One impact of a neutral 14.3 eV Xe atom on bare Pt(111) (incident at 45° from the normal, on a line that passes 0.89 Å from Pt at the top and 1.11 Å from Pt at the top, slab at 0 K, at the moment of the greatest force on the projectile) was studied in RPBE on r2SCAN geometries (remark: not checked against measurements; one trajectory, not a mean), where its system potential energy measured from that of the unperturbed target and the free projectile equals 7.71 eV.
One impact of a neutral 56 eV Ar atom on (0001) plane of graphite (incident along the normal, aimed at a point 0.1 Å from the middle of the widest gap between the top atoms, on a line that passes 1.32 Å from C at the top and 1.36 Å from C at the top, slab at 0 K, at the moment of the greatest force on the projectile) was studied in r²SCAN (remark: not checked against measurements; one trajectory, not a mean), where its system potential energy measured from that of the unperturbed target and the free projectile equals 23.05 eV.
One impact of a neutral 25 eV Ar atom on initially bare Si(100), with buckled dimers (p(2×2)), after adding 10.2 Cl per nm² (incident along the normal, on a line that passes 1.95 Å from Cl 1.1 Å below the top and 1.75 Å from Si 4.3 Å below the top, slab at 0 K, at the moment of the greatest force on the projectile) was studied in r²SCAN (remark: not checked against measurements; one trajectory, not a mean), where its system potential energy measured from that of the unperturbed target and the free projectile equals 13.86 eV.
One impact of a neutral 25 eV Ar atom on fluorinated (-111) surface of monoclinic HfO2 with 18.3 fluorine atoms per square nanometer (incident along the normal, on a line that passes 1.14 Å from F 1.0 Å above the top and 1.30 Å from Hf 0.5 Å below the top, slab at 0 K, at the moment of the greatest force on the projectile) was studied in PBEsol on r2SCAN geometries (remark: not checked against measurements; one trajectory, not a mean), where its system potential energy measured from that of the unperturbed target and the free projectile equals 5.31 eV.
Within PBEsol on r2SCAN geometries, one impact of a neutral 25 eV H atom on ML MoS2 (incident along the normal, on a line that passes 1.44 Å from S at the top and 1.89 Å from S at the top, slab at 0 K, at the moment of the greatest force on the projectile) (remark: not checked against measurements; one trajectory, not a mean) is found to have a system potential energy measured from that of the unperturbed target and the free projectile of 0.33 eV.
Within RPBE on r2SCAN geometries, one impact of a neutral 25 eV He atom on clean (100) surface of tungsten (incident along the normal, on a line that passes 1.41 Å from W at the top and 1.74 Å from W at the top, slab at 0 K, at the moment of the greatest force on the projectile) (remark: not checked against measurements; one trajectory, not a mean) is found to have a system potential energy measured from that of the unperturbed target and the free projectile of 20.63 eV.
Within RPBE on r2SCAN geometries, one impact of a neutral 15 eV Ar atom on clean (0001) surface of ruthenium (incident along the normal, aimed at a point 0.1 Å from the highest Ru atom, on a line that passes 0.10 Å from Ru at the top and 1.48 Å from Ru 2.0 Å below the top, slab at 0 K, at the moment of the greatest force on the projectile) (remark: not checked against measurements; one trajectory, not a mean) is found to have a system potential energy measured from that of the unperturbed target and the free projectile of 12.18 eV.
Within RPBE on r2SCAN geometries, one impact of a neutral 5 eV Cl atom on rearranged form of amorphous SiO2 with F (incident along the normal, aimed at a point 0.1 Å from the highest Si atom, on a line that passes 0.89 Å from F 0.8 Å above the top and 0.10 Å from Si 0.4 Å below the top, slab at 0 K, at the moment of the greatest force on the projectile) (remark: not checked against measurements; one trajectory, not a mean; a learned potential made the glass) is found to have a system potential energy measured from that of the unperturbed target and the free projectile of 1.80 eV.
Within PBEsol on r2SCAN geometries, one impact of a neutral 25 eV Ar atom on clean Si0.5Ge0.5(100)-p(2×2) surface with buckled dimers (incident along the normal, on a line that passes 0.80 Å from Ge at the top and 1.81 Å from Ge 1.5 Å below the top, slab at 0 K, at the moment of the greatest force on the projectile) (remark: not checked against measurements; one trajectory, not a mean) is found to have a system potential energy measured from that of the unperturbed target and the free projectile of 11.09 eV.
Within RPBE on r2SCAN geometries, one impact of a neutral 25 eV Cl atom on clean (111) surface of copper (incident along the normal, on a line that passes 0.71 Å from Cu at the top and 1.90 Å from Cu at the top, slab at 0 K, at the moment of the greatest force on the projectile) (remark: not checked against measurements; one trajectory, not a mean) is found to have a system potential energy measured from that of the unperturbed target and the free projectile of 11.95 eV.
One impact of a neutral 35 eV Ar atom on adsorbate-free MgO(100) (incident along the normal, on a line that passes 1.09 Å from O at the top and 1.11 Å from Mg at the top, slab at 0 K, at the moment of the greatest force on the projectile) was studied in r²SCAN (remark: not checked against measurements; one trajectory, not a mean), where its system potential energy measured from that of the unperturbed target and the free projectile equals 14.52 eV.